{"formula": "Au2CoZr6", "sg": "P-62m, #189", "xc": "r2SCAN", "average volume per atom [Å³/atom]": 20.2}